When 1.6 µm of Al4As3Sb, doped to 1e15 cm⁻³ is calculated with VASP (PBE) (remark: an upper limit), the log10 of the tunneling current density at breakdown is -20 A/cm².
We ran VASP (mBJ) on a 1.5-micrometre layer of AlGa$_3$As$_3$P containing 1 × 10¹⁵ dopant atoms per cubic centimetre (remark: an upper limit) and found that its log10 of the tunneling current density at breakdown is -20 A/cm².
When 1.6 µm of GeSi, doped to 1e15 cm⁻³ is calculated with VASP (mBJ) (remark: an upper limit), the log10 of the tunneling current density at breakdown is -20 A/cm².
When a 1.05-micrometre layer of AlP containing 1 × 10¹⁵ dopant atoms per cubic centimetre is calculated with VASP (mBJ) (remark: an upper limit), the log10 of the tunneling current density at breakdown is -20 A/cm².
We ran VASP (PBE) on a 0.6-micrometre layer of AlAs containing 1 × 10¹⁵ dopant atoms per cubic centimetre (remark: an upper limit) and found that its log10 of the tunneling current density at breakdown is -20 A/cm².
When 3C-BN (20 µm thick, doping 2e15 cm⁻³) is calculated with Band-to-band tunnelling model with HSE06 gap and PBE momentum matrix elements (remark: an upper limit), the log10 of the tunneling current density at breakdown is -20 A/cm².
When a 20-µm-thick 2H-AlGaN$_2$ drift layer doped to 2.2 × 10¹⁶ cm⁻³ is calculated with Band-to-band tunnelling model with HSE06 gap and PBE momentum matrix elements, the log10 of the tunneling current density at breakdown is -13.8 A/cm².
When 3C-Al$_3$GaN$_4$ (10 µm thick, doping 2e15 cm⁻³) is calculated with Band-to-band tunnelling model with HSE06 gap and PBE momentum matrix elements, the log10 of the tunneling current density at breakdown is -19.6 A/cm².
When In$_4$AsP$_3$ with a dopant density of 5 × 10¹⁶ cm⁻³ over a thickness of 0.5 µm is calculated with band-to-band tunnelling in the simulated diode, from HSE06-matched PBE bands, the log10 of the tunneling current density at breakdown is -2.60 A/cm².
We ran VASP (PBE) on 1.5 µm of AlSb, doped to 1e15 cm⁻³ (remark: an upper limit) and found that its log10 of the tunneling current density at breakdown is -20 A/cm².
When InP with a dopant density of 3 × 10¹⁶ cm⁻³ over a thickness of 0.5 µm is calculated with band-to-band tunnelling in the simulated diode, from HSE06-matched PBE bands, the log10 of the tunneling current density at breakdown is -9.14 A/cm².
When a 4H-Al$_3$GaN$_4$ drift region 9 µm thick with a doping level of 2 × 10¹⁵ cm⁻³ is calculated with Band-to-band tunnelling model with HSE06 gap and PBE momentum matrix elements, the log10 of the tunneling current density at breakdown is -14.2 A/cm².
We ran VASP (PBE) on a 0.7-micrometre layer of GaP containing 1 × 10¹⁵ dopant atoms per cubic centimetre (remark: an upper limit) and found that its log10 of the tunneling current density at breakdown is -20 A/cm².
When 1.7 µm of Ga2AsP, doped to 1e15 cm⁻³ is calculated with band-to-band tunnelling in the simulated diode, from HSE06-matched PBE bands (remark: an upper limit), the log10 of the tunneling current density at breakdown is -20 A/cm².
When a 4H-GeSi$_3$C$_4$ epilayer (10 µm, 1E16 cm⁻³ doping) is calculated with Quantum ESPRESSO (PBE) (remark: an upper limit), the log10 of the tunneling current density at breakdown is -20 A/cm².
We ran VASP (mBJ) on a 1.1-micrometre layer of AlGaAs$_2$ containing 1 × 10¹⁵ dopant atoms per cubic centimetre (remark: an upper limit) and found that its log10 of the tunneling current density at breakdown is -20 A/cm².